Simulation summary

Cd3Se2Te (P-3m1, no. 164); WC; mean density of states in a window of roughly ±0.2 eV centred on E_F 0.214 states/eV per atom
AlMo4Mg (C2/m, no. 12), +2.4% equibiaxial strain in (001), other strain components zero; DFT-r2SCAN; mean density of states in a window of roughly ±0.2 eV centred on E_F 0.678 states/eV per atom; E_strain 19.00 meV atom⁻¹; avg. in-plane stress (+ = tension) 7.863 GPa